DFT results

We ran DFT-PBE on a slab model of the (0001) surface of K (about 8 Å thick, with Cs for the outermost K) and found that its work function φ is 2.09 eV.
We ran DFT-PBEsol on the (001) facet of Ni (8.7 Å film) and found that its work function φ is 5.05 eV. Measurements on the (001) surface of Ni (Fm-3m) find a work function of 5.22 eV ((001) face).